DFT results

Compound, Space group, Case, Functional, Result
C14 HoMg2, -, -, r2SCAN, elastic shear modulus 27 GPa; elastic modulus (E) 68 GPa
IrGe4As3, P1, -, r2SCAN+rVV10, formation energy -0.20 eV atom⁻¹
ZnAlSbSe, R3m, -, HSE06+D3, magnetic moment per atom 0.00 Bohr magnetons per atom
HfTiIr2Pt4, I4/mmm, -, r2SCAN, magnetic moment per atom 0.00 Bohr magnetons per atom
Ir2ZnGe2, P-4c2, -, r2SCAN, magnetic moment per atom 0.00 Bohr magnetons per atom
Cu11Au7Si2, Cm, (22-3) surface, r2SCAN, surface energy per unit area 1.19 J/m^2
ZrNbNi6, P-6m2, -, "derived from VASP (r2SCAN), and from the RPA on the lowest face (on RPBE's orbitals, with r2SCAN's relaxation)", shear modulus–atomic spacing product normalised to the RPA surface energy γ_RPA 8.3
Dy3ScS6, Ia-3, "carriers: electrons, level: amset, length: 16, thickness: 5, oxide: 1, gates: 2, supply: 0.7, off: -8", r2SCAN, SS (nFET) 71 mV per decade; drain-induced barrier lowering (DIBL) of the n-channel transistor 57 mV/V; μn along the channel 51.3 cm²/(V s); POP scattering rate for electrons in the channel 54.3 per ps